Calculated properties

According to r²SCAN+SOC, a neutral germanium antisite on the tellurium site (next to 3 Ag and 3 Sb) in rhombohedral Ag₄GeSb₃Te₈ (space group R-3m, No. 166) (32-atom cell, chemical potentials of the pure elements) (remark: doubtful: it includes the strain energy of another functional's geometry) has a formation energy of 1.08 eV.
According to r²SCAN, a neutral titanium monovacancy (next to 6 N) in tetragonal Ti₃CN₂ (space group P4/nmm, No. 129) (48-atom cell, chemical potentials of the pure elements) has a formation energy of 3.55 eV.
At the r²SCAN level, a neutral N vacancy (site 2 of 3) in Hf4Zr2C3N3 (space group Pmm2) (24-atom cell, from the pure elements) (remark: doubtful) shows a formation energy of 3.60 eV.
According to PBEsol, a neutral silicon monovacancy (6-fold site) in trigonal Fe₂Si₃ (space group P-3m1, No. 164) (supercell size: 30 atoms, chemical potential limit: Si-rich) has a formation energy of 2.48 eV.
According to PBEsol, a neutral palladium monovacancy (next to 12 Pd) in cubic Pd₇Ni (space group Fm-3m, No. 225) (supercell size: 32 atoms, chemical potential limit: Ni-rich) has a formation energy of 1.42 eV.
According to r²SCAN+SOC, a neutral Os vacancy in BaOs4Sb12 (space group Im-3) (34-atom cell, from the pure elements) (remark: doubtful: it includes the strain energy of another functional's geometry) has a formation energy of 1.23 eV.
According to r²SCAN, neutral oxygen at an interstitial site in monoclinic ScGa₄Al₃N₈ (space group Cm, No. 8) (32-atom cell, chemical potentials of the pure elements) has a formation energy of 0.34 eV.
At the mBEEF level, a neutral Mg vacancy in Mg3ZrIr4 (space group Im-3m) (32-atom cell, from the pure elements) (remark: doubtful: it includes the strain energy of another functional's geometry) shows a formation energy of 4.22 eV.
According to mBEEF, the neutral yttrium self-interstitial in tetragonal Y₈InSn₅ (space group I-4, No. 82) (28-atom cell, chemical potentials of the pure elements) (remark: doubtful: it includes the strain energy of another functional's geometry) has a formation energy of 2.62 eV.
At the PBEsol level, the neutral iridium self-interstitial in trigonal Na₂IrF₆ (space group P-31m, No. 162) (27-atom cell, chemical potentials of the pure elements) shows a formation energy of 3.71 eV.
According to r²SCAN, a neutral Zn vacancy (site 4 of 6) in Zn8SeTe7 (space group Cm) (32-atom cell, from the pure elements) (remark: doubtful) has a formation energy of 2.53 eV.
According to LDA, a neutral silver monovacancy (site 3 of 3) in triclinic Ag₅Zn₂Ga₄ (space group P-1, No. 2) (33-atom cell, chemical potentials of the pure elements) (remark: doubtful: it includes the strain energy of another functional's geometry) has a formation energy of 0.83 eV.